DFT results

When (Sc, Ta):ZrO2, antipolar orthorhombic Pbca, Sc/(all cations) = 3.12%, Ta/(all cations) = 3.12% (zero external stress, random alloy modelled by one Zr30ScTaO64 SQS) is calculated with r2SCAN+rVV10, the volume per cation site is 33.50 Å³.

When the antipolar Pbca polymorph of Hf0.5Zr0.5O2 co-substituted with gadolinium (12.5% of metal sites) and titanium (6.25% of metal sites) and compensated by oxygen vacancies (3.12% of oxygen sites) (zero external stress, random alloy modelled by one Hf13Zr13Gd4Ti2O62 SQS) is calculated with r2SCAN+rVV10, the volume per cation site is 34.03 Å³.

We ran r2SCAN+rVV10 on scandium-doped Hf0.5Zr0.5O2, antipolar orthorhombic phase (Pbca), 6.25% of cation sites doped, 1.56% of oxygen sites vacant as compensation (zero external stress, random alloy modelled by one Hf15Zr15Sc2O63 SQS) and found that its volume per cation site is 33.29 Å³.

We ran r2SCAN+rVV10 on the rock-salt phase of Al0.75Sc0.25N containing 2.08 at.% Mg (cation basis) and 2.08 at.% O (anion basis) (zero external stress, random alloy modelled by one Al35Sc12MgN47O SQS) and found that its volume per cation site is 18.18 Å³.

When antipolar Pbca-Hf0.5Zr0.5O2 with 6.25% of the host cations replaced by cerium (in-plane lattice fixed to the polar phase's (001) plane at +2% biaxial strain, most stable orientation of this phase, one Hf15Zr15Ce2O64 special quasirandom structure) is calculated with r2SCAN+rVV10, the volume per cation site is 34.46 Å³ and the mean in-plane stress (positive if tensile) is 7.5 GPa.

When wurtzite Ga0.75Sc0.25N doped with 4.17% La on the cation sites (0 GPa, one Ga34Sc12La2N48 quasirandom supercell, lowest of the unconstrained ferroelectric switching paths found, 48 formula units) is calculated with r2SCAN+rVV10, the volume per cation site (at the transition state) is 25.23 Å³, the c/a ratio (at the transition state) is 1.597 and the calculated band gap (at the transition state) is 2.36 eV.

We ran r2SCAN+rVV10 on calcium-doped Hf0.5Zr0.5O2, antipolar orthorhombic phase (Pbca), 3.12% of cation sites doped, 1.56% of oxygen sites vacant as compensation (in-plane lattice fixed to the polar phase's (001) plane at +1% biaxial strain, most stable orientation of this phase, one Zr16Hf15CaO63 special quasirandom structure) and found that its volume per cation site is 33.71 Å³ and its mean in-plane stress (positive if tensile) is 2.6 GPa.

We ran r2SCAN+rVV10 on polar Pca2₁ orthorhombic Hf0.5Zr0.5O2 (in-plane lattice fixed to the polar phase's (001) plane at -1% biaxial strain, most stable orientation of this phase, one Hf16Zr16O64 special quasirandom structure) and found that its volume per cation site is 33.04 Å³ and its mean in-plane stress (positive if tensile) is -5.0 GPa.